TiNbSi4 [F222, No. 22] / HSE12s / V/N: 14.1 Å³ per atom
TiGeO4 [I-4m2], -1.2% biaxial strain in the (110) plane / r²SCAN (remark: without LO-TO splitting) / highest Γ-point phonon frequency: 771 1/cm
γ-InSe / DFT-LDA / calculated smallest direct gap: 0.198 eV; vs lab value: smallest direct gap 1.35 eV (rhombohedral)
In2GaBSb2As2 [Pmm2, No. 25] / GGA-PBEsol / Debye temperature Θ_D from the average sound velocity: 250.3 K
L12 Pt3Pb [Pm-3m] / WC / DOS near E_F (about ±0.2 eV): 0.299 states/eV per atom / mean magnitude of the group velocity on the Fermi surface: 2.932 10⁵ m/s
Ta2PtTi3 [R-3m, No. 166] / HISS / DOS near E_F (about ±0.2 eV): 0.315 states/eV per atom
Y6P3TeS2 [C2/m, No. 12], +3.38% shear strain between [100] and [010] / PET-OMAD-S (machine-learned potential) / min. optical phonon freq. at Γ (imag. as negative): 99.75 1/cm
Nb2GaC [R3m, No. 160] / r2SCAN+SOC / V/N: 14.4 Å³ per atom
MgCu5 [P-62m, No. 189] / EAM (force field) (remark: without LO-TO splitting) / highest Γ-point phonon frequency: 326 1/cm
RbMgTeI [P3m1] / r²SCAN / E_f: -1.36 eV per atom
CaCdZnO3 [P21/m, No. 11] / GGA-PBEsol / G_Hill: 50.48 GPa / E_Hill: 135.3 GPa / VRH Poisson's ratio: 0.340 / polycrystalline longitudinal sound velocity: 5.808 km s⁻¹ / transverse sound velocity v_t of the polycrystalline aggregate: 2.859 km s⁻¹
Mg4SnC2Sb [P-6m2, No. 187] / r2SCAN+SOC / E_f: 0.29 eV per atom
Ca3Mg2Al [P4/mmm, No. 123] / rev-vdW-DF2 / DOS near E_F (about ±0.2 eV): 0.639 states/eV per atom
Ba2MgInZn2Ga4 [C222] / GGA-PBEsol (remark: doubtful) / DOS near E_F (about ±0.2 eV): 0.416 states/eV per atom
MgHgSnPbP4 [I-4] / PBEsol+D3(BJ) / V/N: 25.0 Å³ per atom
Ga2TeSe [P-6m2, No. 187], +2.4% uniaxial strain along [11-20] / r2SCAN+D3(BJ) / total energy per atom referenced to zero strain: 3.805 meV atom⁻¹ / uniaxial stress (tension positive): 1.813 GPa
LaIrSiP [P4/nmm] / MACE-MPA-0 (machine-learned potential) / E_f: -1.19 eV per atom
body-centered cubic Na, -2.25% biaxial strain in the (111) plane / HSE / calculated E_gap: 0.00 eV; vs lab value: unstrained Na (bcc, Im-3m): band gap 0 eV (a metal, no gap)
Y3Bi5O4 [C2, No. 5], on the lattice of Y3Sc5O4 / r²SCAN (remark: without LO-TO splitting) / highest Γ-point phonon frequency: 575 1/cm
Ba2SrS3 [P-3m1, No. 164] / GGA-PBEsol / V/N: 30.1 Å³ per atom
K2Ca2AsP [P-4m2, No. 115] / HSEsol+SOC / calculated smallest direct gap: 1.938 eV
Sr2La2O2S3 [C2/m, No. 12] / r2SCAN+D3(BJ)-ATM / calculated smallest direct gap: 2.747 eV
RuNi4Al5 [P4/mmm] / HSE / calculated E_gap: 0.00 eV
NbVF6 [I4/mmm], +1% uniaxial strain along [110] / GGA-PBEsol / V/N: 15.9 Å³ per atom